Task: estimate the r2SCAN meta-GGA result for AsCV3 (space group Cmcm).
Answer: calculated band gap 0.0 eV